First-principles data

In2O3 with an amorphous structure, In atom (with a share of the trapped electrons; neighbours O at 2.05, 2.07 and 2.29 Å; nearest metal In at 2.87 Å; 1.62 Å from the defect) at an O vacancy (charge 0; the missing O was bonded to 4 In; nearest metals In at 1.6 Å, In at 1.8 Å, In at 2.2 Å, In at 2.5 Å and In at 3.6 Å); LAK on r2SCAN geometries (remark: such values missed their lab check, which had only other elements; a learned potential made the glass); quadrupole coupling C_Q of ¹¹⁵In -398 MHz; field-gradient asymmetry η 0.80
Ge1 Mg1 Ni1 (Pnma, orthorhombic), monocrystalline with (111) top facet, current flow in the plane of that facet and normal to [1-10], zero surface specularity; r2SCAN + a Boltzmann size-effect model (remark: not checked against measurements; its bulk resistivity comes from a calculation that missed its lab check); square-wire resistivity at 295 K (5 nm wide) 47.8 μΩ cm; square-wire resistivity at 295 K (10 nm wide) 32.6 μΩ cm; square-wire resistivity at 295 K (20 nm wide) 24.7 μΩ cm
nitrogen substituting for oxygen in amorphous indium gallium zinc oxide (In:Ga:Zn = 1:1:2), oxygen position formerly bound to three zinc atoms at 1.93, 2.01 and 2.11 Å and one indium atom at 2.08 Å; HISS (remark: a learned potential made the glass; not checked against measurements, and a related check on crystals missed; one site in one model); transition level below conduction band (+1/-1) 1.14 eV; transition level above valence band (+1/-1) 2.29 eV
amorphous In-Ga-Zn-O (In:Ga:Zn = 5:1:3), O atom (bonded to 3 In and 1 Zn; to 3 In without the defect; 3.58 Å from the defect) at interstitial H (charge -1; as H on metal; nearest metals Zn at 1.7 Å, In at 1.9 Å, In at 2.9 Å, Zn at 3.1 Å and In at 3.5 Å); HSE06 on r2SCAN geometries (remark: such values missed their lab check; a learned potential made the glass; usually not the lowest form at this charge; includes a lasting rearrangement of the glass); quadrupole coupling C_Q of ¹⁷O 3.81 MHz
elementary step *HCl → *Cl + *H on the Si-terminated (10-12) surface of NbSi2; optB88-vdW//rev-vdW-DF2 (remark: not checked against measurements); reaction energy (each species adsorbed separately) -1.62 eV
(111) surface of silicon with every outermost atom terminated by a single hydrogen atom, etch step (*Si)GeBr3 + H2O(g) → *SiH + GeBr3(OH)(g) (H2O breaking the last Ge-Si back bond), 1.15 nm² surface cell; rev-vdW-DF2//r2SCAN+rVV10 (remark: not checked against measurements); adsorption energy before reaction (negative if bound) -0.24 eV; reaction energy (from the separated reactants to the separated products) 0.67 eV; reaction energy (from the separated reactants to the adsorbed products, before desorption) 0.31 eV; desorption energy of the gaseous product 0.36 eV
H2* on CH2CHCH2-precovered Mo(110), 2.7 CH2CHCH2 nm⁻², surface cell area 1.12 nm²; RPBE//rev-vdW-DF2 (remark: the same calculation in rev-vdW-DF2 missed its lab check on clean surfaces; it may split as it lands); change in adsorption energy from the clean surface (positive if weaker) 0.04 eV
rutile SnO2, As_Sn defect, defects of charge +1 at 1×10²⁰ cm⁻³, no scattering by free electrons or holes, mean over crystal directions; HSE06 (partly with r2SCAN force constants) + T-matrix and Boltzmann transport (remark: the same calculation in r2SCAN missed its lab check on dopants that give free carriers; the defect's scattering is probably a little low); reduction of the lattice thermal conductivity at 300 K 14 %; added thermal resistivity at 300 K 3.5 m K/kW